Relaxed structures from a DFT study of In on Ga's site at the P core of the 90° Shockley partial in GaP (F-43m)

They can include metastable forms and reference structures, such as a clean host or a free molecule. Learned potentials proposed many of the starting structures, and made any amorphous part.

The defect in the dipole's cell (Ga287InP288, charge -3, net moment 1 μB), relaxed in r2SCAN:
576
Lattice="18.8726 -18.9398 0.0166 21.1277 18.9398 -0.0294 0 0 15.4207" pbc="T T T"
P 19.637 -16.179 0.015
Ga 21.837 -15.378 0.017
P 15.054 -13.036 0.012
P 21.744 -13.015 0.012
Ga 17.283 -12.238 0.015
P 10.552 -9.873 0.02
P 17.267 -9.868 0.012
P 23.918 -9.839 0.006
Ga 19.498 -9.078 0.011
P 19.539 -6.714 0.012
P 26.155 -6.719 0.006
Ga 28.373 -5.959 0.018
Ga 8.268 -5.876 0.017
Ga 15.097 -5.908 0.005
Ga 21.768 -5.917 0.009
P 34.85 -3.652 0.01
P 21.882 -3.556 0.012
P 28.435 -3.618 0.024
P 8.181 -3.514 0.016
P 15.224 -3.546 0.002
Ga 3.663 -2.751 0.015
Ga 17.494 -2.762 0.007
Ga 24.112 -2.753 0.004
P 17.822 -0.413 0.007
P 24.37 -0.396 0.011
P 36.766 -0.427 -0.01
Ga 1.072 0.396 0.02
Ga 20.053 0.4 -0.005
P 27.032 2.743 0.009
P 34.047 2.662 -0.007
P 20.327 2.756 0.004
P 13.81 2.887 -0.003
Ga 36.258 3.528 -0.014
Ga 16.003 3.606 0.004
Ga 22.571 3.557 0.005
P 16.075 5.946 0.005
P 22.68 5.921 0.002
P 29.397 5.892 0.038
Ga 18.28 6.721 -0.001
Ga 24.922 6.708 0.007
Ga 31.663 6.659 -0.003
P 11.669 9.06 -0.015
P 18.3 9.071 -0.002
P 24.955 9.077 0
Ga 13.881 9.825 0.017
Ga 20.508 9.869 -0.007
Ga 27.191 9.871 0.007
P 13.858 12.161 0.044
P 20.471 12.226 -0.013
P 27.167 12.241 -0.007
Ga 16.053 12.959 -0.001
Ga 22.682 13.023 -0.013
P 22.58 15.381 -0.021
Ga 18.129 16.154 -0.012
Ga 30.652 -2.879 0.143
P 3.32 -0.396 0.073
Ga 7.598 0.396 0.051
Ga 29.347 3.501 0.071
Ga 13.384 0.589 0.239
P 31.113 -0.623 0.528
Ga 11.162 0.589 1.3
P 11.773 -3.43 1.793
P 33.379 -0.524 1.784
P 10.549 2.834 1.83
P 16.314 -16.182 1.934
Ga 18.524 -15.38 1.942
P 18.421 -13.017 1.939
P 25.041 -12.976 1.918
Ga 13.895 -12.276 1.941
Ga 20.637 -12.227 1.939
P 13.902 -9.88 1.936
P 20.609 -9.866 1.937
P 27.221 -9.852 1.918
Ga 16.145 -9.08 1.942
Ga 22.823 -9.067 1.936
Ga 29.445 -9.124 1.928
P 29.443 -6.796 1.932
P 16.19 -6.704 1.946
P 22.854 -6.711 1.936
P 9.451 -6.632 1.94
Ga 18.437 -5.921 1.942
Ga 25.074 -5.93 1.93
Ga 11.71 -5.819 1.877
P 18.561 -3.556 1.95
P 25.159 -3.574 1.93
Ga 20.809 -2.754 1.941
Ga 27.377 -2.806 1.929
Ga 33.771 -2.826 1.93
Ga 14.123 -2.701 1.91
P 21.076 -0.397 1.95
P 27.611 -0.447 1.893
Ga 23.316 0.414 1.932
Ga 37.802 0.397 1.906
P 4.071 2.767 1.927
P 17.037 2.753 1.931
P 23.664 2.765 1.939
Ga 32.824 3.378 1.92
Ga 25.948 3.541 1.947
Ga 6.239 3.617 1.895
Ga 19.252 3.552 1.935
Ga 12.712 3.674 1.902
P 32.781 5.808 1.917
P 19.359 5.913 1.928
P 26.037 5.916 1.941
P 12.762 6.001 1.925
Ga 14.98 6.717 1.931
Ga 21.58 6.716 1.929
Ga 8.368 6.751 1.877
P 14.99 9.055 1.938
P 21.616 9.079 1.924
P 28.327 9.082 1.941
Ga 17.194 9.843 1.929
Ga 23.84 9.878 1.926
P 17.162 12.187 1.925
P 23.816 12.243 1.919
Ga 19.354 13.003 1.917
Ga 26.043 13.052 1.923
P 19.258 15.356 1.907
Ga 21.441 16.168 1.907
P 21.156 18.529 1.916
Ga 9.439 -9.033 1.95
Ga 31.644 -6.025 2.012
P 4.834 -3.523 1.95
Ga 7.064 -2.68 1.982
P 14.63 -0.386 1.983
Ga 4.461 0.411 1.985
Ga 16.827 0.39 1.96
P 30.463 2.619 2.006
Ga 28.297 6.691 1.968
P 31.614 -3.701 2.1
P 6.748 -0.323 2.104
Ga 29.839 0.28 2.236
P 11.314 -0.349 3.526
Ga 34.46 0.359 3.676
P 12.812 -6.638 3.837
P 28.334 -3.757 3.843
Ga 10.757 -2.642 3.773
P 36.737 -0.413 3.816
Ga 26.591 0.374 3.799
P 34.068 2.716 3.833
P 13.737 2.765 3.819
P 7.28 2.894 3.844
Ga 36.293 3.541 3.829
Ga 9.476 3.665 3.775
P 9.466 6.003 3.799
Ga 31.675 6.66 3.847
P 20.468 12.213 3.844
P 27.22 12.302 3.848
Ga 22.676 13.014 3.844
P 22.571 15.372 3.837
Ga 18.153 16.169 3.83
P 19.646 -16.175 3.871
Ga 21.848 -15.377 3.874
P 15.068 -13.028 3.865
P 21.743 -13.018 3.867
Ga 17.296 -12.234 3.866
Ga 23.946 -12.223 3.86
P 10.555 -9.874 3.872
P 17.276 -9.866 3.865
P 23.909 -9.872 3.861
Ga 19.505 -9.077 3.865
Ga 26.119 -9.102 3.851
Ga 12.789 -9.036 3.855
P 26.122 -6.765 3.858
P 19.547 -6.715 3.865
Ga 28.345 -6.072 3.855
Ga 15.078 -5.88 3.872
Ga 21.773 -5.915 3.863
Ga 8.34 -5.77 3.874
P 21.89 -3.556 3.864
P 34.867 -3.62 3.851
P 15.174 -3.508 3.882
P 8.363 -3.356 3.878
Ga 3.645 -2.758 3.868
Ga 24.119 -2.762 3.858
Ga 17.465 -2.746 3.877
P 3.324 -0.399 3.872
P 17.796 -0.396 3.934
P 24.368 -0.404 3.859
Ga 1.097 0.404 3.855
Ga 13.523 0.386 3.893
Ga 20.04 0.403 3.9
P 27.062 2.715 3.88
P 20.33 2.759 3.866
Ga 29.412 3.437 3.939
Ga 15.948 3.538 3.852
Ga 22.572 3.565 3.864
P 29.42 5.846 3.9
P 16.046 5.896 3.854
P 22.686 5.932 3.858
Ga 18.258 6.69 3.855
Ga 24.927 6.727 3.86
Ga 11.673 6.753 3.852
P 18.291 9.045 3.852
P 11.669 9.085 3.856
P 24.973 9.102 3.853
Ga 13.894 9.809 3.871
Ga 20.498 9.855 3.851
Ga 27.214 9.915 3.857
P 13.883 12.138 3.893
Ga 16.063 12.974 3.851
Ga 30.469 -2.919 4.02
Ga 7.735 0.588 4.104
P 29.891 -0.616 4.55
Ga 9.95 0.583 5.169
P 27.841 -0.592 5.543
P 33.521 -0.454 5.627
Ga 37.802 0.399 5.741
P 10.519 2.83 5.686
Ga 8.372 6.744 5.743
P 16.308 -16.181 5.796
Ga 18.524 -15.383 5.801
P 18.419 -13.018 5.798
P 25.039 -12.974 5.801
Ga 13.941 -12.226 5.792
Ga 20.636 -12.23 5.797
P 20.607 -9.867 5.795
P 27.224 -9.853 5.78
P 13.924 -9.847 5.782
Ga 16.164 -9.066 5.791
Ga 22.822 -9.07 5.788
Ga 29.441 -9.103 5.801
Ga 9.44 -9.036 5.798
P 29.439 -6.77 5.805
P 16.207 -6.699 5.787
P 22.852 -6.715 5.791
P 9.45 -6.636 5.799
Ga 31.655 -6.038 5.828
Ga 18.452 -5.917 5.793
Ga 25.073 -5.948 5.789
Ga 11.707 -5.822 5.784
P 18.58 -3.557 5.791
P 25.148 -3.596 5.79
P 4.811 -3.546 5.789
P 11.759 -3.429 5.783
Ga 27.369 -2.898 5.764
Ga 20.829 -2.754 5.795
Ga 33.76 -2.819 5.755
Ga 7.027 -2.694 5.788
Ga 14.079 -2.68 5.832
P 21.136 -0.401 5.806
Ga 4.306 0.404 5.831
Ga 23.369 0.415 5.799
P 4.063 2.772 5.792
P 17.012 2.753 5.79
P 23.671 2.77 5.79
Ga 19.239 3.545 5.788
Ga 25.945 3.549 5.779
Ga 32.935 3.522 5.785
Ga 6.24 3.618 5.794
Ga 12.72 3.582 5.754
P 12.75 5.937 5.767
P 19.352 5.908 5.785
P 26.038 5.922 5.785
P 32.84 5.9 5.777
Ga 14.966 6.687 5.782
Ga 21.573 6.71 5.783
Ga 28.298 6.698 5.799
P 14.99 9.027 5.789
P 21.611 9.073 5.779
P 28.326 9.086 5.784
Ga 17.192 9.83 5.776
Ga 23.835 9.869 5.778
P 17.169 12.177 5.767
P 23.808 12.232 5.772
Ga 19.358 13.005 5.771
Ga 26.032 13.037 5.769
P 19.262 15.363 5.76
Ga 21.449 16.176 5.767
P 21.181 18.542 5.765
P 31.628 -3.706 5.872
P 6.493 -0.378 5.862
Ga 16.663 0.401 5.852
P 30.694 2.687 5.873
P 14.371 -0.327 5.954
Ga 31.358 0.376 6.08
P 9.8 -0.37 7.376
Ga 10.405 -2.665 7.622
Ga 34.542 0.333 7.57
Ga 26.858 0.386 7.628
Ga 9.491 3.636 7.63
P 19.641 -16.175 7.735
Ga 21.841 -15.374 7.733
P 15.066 -13.023 7.726
P 21.748 -13.01 7.726
Ga 17.295 -12.23 7.728
Ga 23.943 -12.181 7.717
P 10.558 -9.862 7.73
P 17.275 -9.859 7.724
P 23.924 -9.832 7.717
Ga 12.8 -9.057 7.714
Ga 19.506 -9.071 7.724
Ga 26.141 -9.057 7.707
P 12.842 -6.675 7.693
P 19.549 -6.706 7.724
P 26.169 -6.706 7.717
Ga 8.268 -5.875 7.728
Ga 15.1 -5.904 7.718
Ga 21.781 -5.91 7.723
Ga 28.391 -5.945 7.733
P 28.455 -3.586 7.727
P 34.857 -3.648 7.674
P 8.181 -3.513 7.728
P 15.227 -3.542 7.714
P 21.907 -3.547 7.723
Ga 17.498 -2.758 7.722
Ga 3.667 -2.749 7.731
Ga 24.146 -2.748 7.72
P 17.827 -0.409 7.723
P 24.536 -0.4 7.656
P 36.771 -0.425 7.673
Ga 20.061 0.401 7.717
P 27.108 2.742 7.675
P 34.074 2.693 7.708
P 7.332 2.782 7.7
P 20.328 2.758 7.715
P 13.807 2.888 7.708
Ga 36.293 3.543 7.706
Ga 15.999 3.607 7.717
Ga 22.57 3.561 7.713
P 16.072 5.947 7.717
P 22.678 5.924 7.712
P 29.425 5.873 7.715
P 9.46 5.976 7.666
Ga 11.671 6.725 7.693
Ga 18.277 6.721 7.711
Ga 24.92 6.709 7.711
Ga 31.678 6.676 7.707
P 11.668 9.062 7.705
P 18.3 9.07 7.709
P 24.954 9.077 7.708
Ga 13.89 9.795 7.713
Ga 20.508 9.869 7.707
Ga 27.189 9.877 7.708
P 13.877 12.125 7.727
P 20.474 12.226 7.702
P 27.166 12.245 7.701
Ga 16.063 12.949 7.687
Ga 22.685 13.024 7.701
P 22.585 15.381 7.696
Ga 18.142 16.149 7.683
P 3.329 -0.395 7.794
Ga 1.087 0.402 7.751
Ga 7.599 0.397 7.765
Ga 29.43 3.475 7.751
Ga 30.694 -2.901 7.857
Ga 13.38 0.59 7.953
P 31.299 -0.608 8.249
Ga 11.16 0.589 9.012
P 33.332 -0.603 9.337
P 11.773 -3.428 9.504
P 10.548 2.834 9.542
P 25.041 -12.973 9.631
P 13.906 -9.876 9.648
P 20.615 -9.861 9.649
P 27.218 -9.848 9.632
Ga 22.83 -9.058 9.649
Ga 29.435 -9.113 9.647
P 22.87 -6.701 9.648
Ga 25.092 -5.912 9.646
Ga 11.711 -5.817 9.588
P 25.2 -3.554 9.646
Ga 33.765 -2.921 9.61
Ga 14.123 -2.699 9.621
Ga 20.83 -2.748 9.65
P 21.147 -0.395 9.636
P 27.732 -0.433 9.621
Ga 23.424 0.402 9.604
Ga 37.761 0.392 9.63
P 4.073 2.768 9.642
P 17.037 2.757 9.643
P 23.688 2.761 9.626
Ga 32.811 3.392 9.638
Ga 25.971 3.525 9.627
Ga 6.239 3.619 9.608
Ga 19.251 3.556 9.645
Ga 12.711 3.675 9.614
P 32.786 5.818 9.628
P 19.358 5.917 9.64
P 26.048 5.906 9.628
P 12.761 6 9.638
Ga 14.98 6.717 9.644
Ga 21.58 6.717 9.64
Ga 28.302 6.699 9.641
Ga 8.366 6.755 9.591
P 21.615 9.079 9.636
P 28.328 9.087 9.632
Ga 17.191 9.844 9.635
Ga 23.841 9.877 9.635
P 17.157 12.19 9.628
P 23.816 12.242 9.632
Ga 19.349 13.004 9.627
Ga 26.044 13.05 9.635
P 19.248 15.357 9.616
Ga 21.433 16.17 9.618
P 21.127 18.53 9.624
P 16.308 -16.184 9.659
Ga 18.521 -15.379 9.662
P 18.42 -13.017 9.655
Ga 13.899 -12.272 9.655
Ga 20.637 -12.224 9.652
Ga 16.149 -9.077 9.654
Ga 9.441 -9.03 9.661
P 29.433 -6.782 9.658
P 16.196 -6.701 9.657
P 9.453 -6.63 9.65
Ga 31.658 -6.102 9.689
Ga 18.445 -5.916 9.653
P 18.576 -3.551 9.659
P 4.834 -3.525 9.665
Ga 27.43 -2.785 9.666
Ga 7.064 -2.68 9.696
P 14.63 -0.384 9.694
Ga 4.465 0.412 9.704
Ga 16.826 0.394 9.671
P 30.461 2.665 9.713
P 14.988 9.054 9.651
P 31.637 -3.805 9.759
P 6.75 -0.323 9.819
Ga 29.945 0.318 9.899
P 11.314 -0.349 11.238
P 12.813 -6.638 11.548
Ga 10.757 -2.642 11.484
P 36.621 -0.427 11.491
Ga 34.26 0.277 11.515
P 13.739 2.765 11.529
Ga 36.243 3.505 11.549
Ga 9.476 3.665 11.487
P 9.466 6.003 11.51
P 22.561 15.372 11.548
Ga 18.125 16.168 11.535
P 19.646 -16.176 11.585
Ga 21.848 -15.374 11.586
P 15.046 -13.055 11.579
P 21.746 -13.013 11.579
Ga 17.278 -12.249 11.58
Ga 23.95 -12.212 11.572
P 10.557 -9.873 11.583
P 17.27 -9.877 11.576
P 23.921 -9.856 11.573
Ga 19.501 -9.081 11.576
Ga 26.132 -9.07 11.565
Ga 12.788 -9.036 11.568
P 19.551 -6.716 11.575
P 26.151 -6.724 11.574
Ga 28.369 -5.968 11.586
Ga 15.079 -5.879 11.582
Ga 21.78 -5.91 11.574
Ga 8.34 -5.772 11.585
P 21.91 -3.55 11.572
P 28.422 -3.632 11.596
P 34.85 -3.636 11.565
P 15.178 -3.507 11.59
P 8.363 -3.358 11.59
Ga 3.638 -2.76 11.58
Ga 17.47 -2.744 11.581
Ga 24.147 -2.749 11.576
P 31.088 -0.603 11.635
P 3.309 -0.401 11.58
P 17.815 -0.395 11.63
P 24.434 -0.394 11.558
Ga 1.075 0.399 11.565
Ga 13.523 0.387 11.603
Ga 20.068 0.4 11.582
Ga 26.689 0.392 11.569
P 27.052 2.747 11.579
P 34.004 2.662 11.551
P 20.341 2.758 11.566
P 7.281 2.893 11.555
Ga 15.948 3.544 11.564
Ga 29.357 3.526 11.623
Ga 22.587 3.556 11.56
P 16.045 5.903 11.57
P 22.693 5.924 11.561
P 29.401 5.906 11.583
Ga 18.257 6.696 11.567
Ga 24.937 6.716 11.558
Ga 31.671 6.66 11.562
Ga 11.671 6.755 11.562
P 11.667 9.085 11.566
P 18.286 9.052 11.564
P 24.976 9.093 11.557
Ga 13.891 9.809 11.587
Ga 20.495 9.857 11.563
Ga 27.217 9.907 11.562
P 13.873 12.132 11.612
P 20.46 12.215 11.557
P 27.222 12.296 11.556
Ga 16.052 12.966 11.557
Ga 22.67 13.014 11.555
Ga 30.618 -2.848 11.66
Ga 7.737 0.588 11.816
Ga 9.952 0.584 12.881
Ga 37.725 0.372 13.437
P 10.521 2.83 13.396
P 16.285 -16.198 13.502
Ga 18.503 -15.394 13.508
P 18.411 -13.027 13.508
P 25.039 -12.973 13.511
Ga 13.903 -12.26 13.504
Ga 20.629 -12.233 13.506
P 13.909 -9.87 13.492
P 20.606 -9.869 13.505
P 27.223 -9.85 13.489
Ga 16.151 -9.08 13.501
Ga 22.822 -9.065 13.498
Ga 29.437 -9.094 13.507
Ga 9.44 -9.038 13.51
P 29.437 -6.764 13.514
P 16.201 -6.709 13.496
P 22.857 -6.709 13.502
P 9.451 -6.638 13.51
Ga 18.446 -5.923 13.499
Ga 25.077 -5.923 13.501
Ga 11.707 -5.822 13.494
P 4.809 -3.551 13.497
P 18.577 -3.562 13.496
P 25.175 -3.571 13.51
P 11.761 -3.429 13.493
Ga 20.826 -2.758 13.496
Ga 27.395 -2.789 13.518
Ga 33.793 -2.808 13.504
Ga 7.024 -2.696 13.497
Ga 14.081 -2.68 13.539
P 27.665 -0.46 13.513
P 33.405 -0.533 13.493
P 21.131 -0.404 13.499
Ga 4.302 0.402 13.535
Ga 23.363 0.411 13.483
P 4.065 2.771 13.5
P 17.018 2.752 13.497
P 23.666 2.767 13.496
Ga 32.833 3.421 13.506
Ga 19.247 3.543 13.491
Ga 6.241 3.619 13.503
Ga 12.723 3.583 13.464
Ga 25.935 3.555 13.5
P 32.8 5.839 13.489
P 12.752 5.937 13.475
P 19.356 5.907 13.492
P 26.034 5.926 13.497
Ga 8.371 6.747 13.452
Ga 14.964 6.697 13.499
Ga 21.58 6.705 13.489
Ga 28.291 6.705 13.516
P 14.983 9.04 13.512
P 21.613 9.069 13.487
P 28.324 9.091 13.498
Ga 17.187 9.839 13.491
Ga 23.838 9.863 13.485
P 17.153 12.185 13.487
P 23.807 12.227 13.479
Ga 19.344 13.011 13.482
Ga 26.032 13.03 13.478
P 19.24 15.366 13.471
Ga 21.429 16.176 13.474
P 21.134 18.539 13.46
Ga 31.645 -6.01 13.55
P 31.64 -3.698 13.592
P 6.49 -0.38 13.569
Ga 16.673 0.4 13.551
P 30.5 2.785 13.564
P 14.378 -0.327 13.659
In 30.161 0.254 13.751
P 9.8 -0.371 15.085
Ga 10.405 -2.666 15.33
Ga 34.511 0.291 15.334
Ga 9.492 3.636 15.339
Ga 23.939 -12.186 15.426
Ga 12.793 -9.065 15.422
Ga 26.134 -9.065 15.416
P 12.838 -6.682 15.402
Ga 26.61 0.394 15.385
P 7.333 2.781 15.409
P 9.462 5.977 15.373
Ga 11.673 6.725 15.399
